DFT results

HSE06 hybrid DFT gives the complex formed by silicon on the carbon site and a vacancy on the carbon sublattice (SiC–VC) in 4H-carborundum (4H polytype, charge -1, spin 1/2, on the quasi-cubic site of C and the quasi-cubic site of C, about C1 symmetry, nucleus: C with 4 Si at 1.86 to 1.90 Å, 4.79 Å from the atom with the most spin) a principal ¹³C hyperfine value (smallest in size) of 10.2 MHz, a principal ¹³C hyperfine value (middle in size) of 10.4 MHz, a principal ¹³C hyperfine value (largest in size) of 15.9 MHz and a core-polarization part of the isotropic ¹³C hyperfine coupling of -1.67 MHz.

HSE06 hybrid DFT gives the arsenic–vacancy pair (AsC–VC) in cubic diamond (carbon) (charge +1, spin 1, about D3d symmetry, nucleus: C with 4 C at 1.54 to 1.56 Å, 2.46 Å from the atom with the most spin, mean of 6 alike) a principal ¹³C hyperfine value (smallest in size) of 2.40 MHz, a principal ¹³C hyperfine value (middle in size) of 2.40 MHz, a principal ¹³C hyperfine value (largest in size) of 6.01 MHz and a core-polarization part of the isotropic ¹³C hyperfine coupling of -1.25 MHz.

HSE06 hybrid DFT gives the complex formed by substitutional germanium and carbon at an interstitial site (Ge_{Si}–C_{i}) in elemental silicon (charge -1, spin 1/2, about Cs symmetry, nucleus: C with 3 Si at 1.76 to 1.80 Å, part of the defect, 1.76 Å from the atom with the most spin) (remark: rough, as it's sensitive to the k-mesh) a principal ¹³C hyperfine value (smallest in size) of 2.72 MHz, a principal ¹³C hyperfine value (middle in size) of 3.54 MHz, a principal ¹³C hyperfine value (largest in size) of 9.02 MHz and a core-polarization part of the isotropic ¹³C hyperfine coupling of -0.94 MHz.